When Si(111):H (one H per top Si atom) after 7.8 nm⁻² of the H is displaced by Br (surface area of 1.15 nm² per cell) is calculated with r2SCAN+rVV10 (remark: from a provisional projection), the mean ICOHP per Br–Si bond, added Br with 1 Si neighbours is -6.37 eV and the average covalent bond order ICOBI between Br and Si for newly added Br bonded to 1 Si is 0.94.
When initially bare Si0.5Ge0.5(100), with buckled dimers (p(2×2)), after adsorbing 4.9 Br per nm² (1.23 nm² cell) is calculated with r2SCAN+rVV10 (remark: from a provisional projection; one random arrangement of the alloy), the mean ICOHP per Br–Si bond, added Br with 1 Si neighbours is -6.42 eV and the average covalent bond order ICOBI between Br and Si for newly added Br bonded to 1 Si is 0.94.
We ran r2SCAN+rVV10 on initially bare α-quartz SiO2(0001), closed by siloxane bridges, after adsorbing 3.5 HBr per nm² (1.44 nm² cell) (remark: a rebuilt layer, which a real surface needn't reach; from a provisional projection) and found that its mean ICOHP per Br–Si bond, added Br with 1 Si neighbours is -7.14 eV and its average covalent bond order ICOBI between Br and Si for newly added Br bonded to 1 Si is 0.90.